Simulation summary

Task: estimate the PET-OMAD-S (machine-learned potential) result for AlCuMg2Se4 (I-42m) (-1.5% biaxial strain parallel to (100)).
Answer: atomic volume 23.4 Å3/atom

Task: estimate the r2SCAN meta-GGA result for Al3As2CuSe2 (P-4m2) (remark: doubtful).
Answer: electron effective mass 0.44 m0

Task: estimate the DFT (PBEsol) result for PtRuSc2 (P4/mmm) (+2% biaxial strain parallel to (100)) (remark: doubtful).
Answer: electronic DOS in a window of about ±0.2 eV centered on the Fermi energy 0.239 states/eV per atom and mean carrier speed at the Fermi energy 5.162 10⁵ m/s

Q: What does r²SCAN+D3(BJ) give for AlCa3Ga2NbO14Si2 (C2) (remark: doubtful: it includes the strain energy of another functional's geometry)?
A: The heat of formation is -3.04 eV/atom.

Q: What does DFT (PBEsol) give for KO2RbTl2 (Cm)?
A: The reciprocal of the direction-averaged inverse hole effective mass is 1.671 m0, the Hill shear modulus is 12.69 GPa, the Young's modulus (Voigt–Reuss–Hill average) is 32.09 GPa, the Poisson's ratio (Hill) is 0.264 and the isotropic aggregate VP is 2.471 km s⁻¹.

Q: What does HSE06 hybrid DFT give for Be3Hg2Se6Zn (P3m1)?
A: The atomic volume is 21.9 Å3/atom.

Q: What does PET-OMAD-S (machine-learned potential) give for MoW4Zr (F-43m)?
A: The lowest q = 0 optical phonon frequency ν_opt (minus sign if imaginary) is 121.2 1/cm.

Task: estimate the GW (G₀W₀@r²SCAN) result for Cd4SSe4Zn (Imm2) (+3% [100]/[010] shear strain).
Answer: computed minimum direct band gap 1.607 eV

Q: What does rMS-RPBEl give for Nb4CuGaC2 (P-6m2)?
A: The computed band gap Eg is 0.00 eV.

Q: What does PET-OMat-S (machine-learned potential) give for ZnTiN2 (I-42d)?
A: The Hill shear modulus is 56.78 GPa, the Young's modulus (Voigt–Reuss–Hill average) is 151.5 GPa, the elastic tensor component C11 is 199.6 GPa, the elastic tensor component C12 is 119.9 GPa, the elastic tensor component C13 is 130.3 GPa and the elastic tensor component C33 is 210.8 GPa.

Task: estimate the HSE06 hybrid DFT result for InLiTe2 (P-3m1) (under an applied pressure of 6 GPa).
Answer: a-axis length 4.088 Å, c 6.546 Å, ρ 6.606 g/cc, average nearest-neighbour interatomic distance 2.853 Å, minimum first-shell coordination distance d_min of In 2.912 Å and largest In–ligand distance in the first coordination shell 2.912 Å
In the lab, InLiTe2 (tetragonal, I-42d) at ambient pressure shows a density of 4.87 g/cm³.

Task: estimate the TASK result for F6GaNaSn (P3).
Answer: computed minimum direct band gap 6.203 eV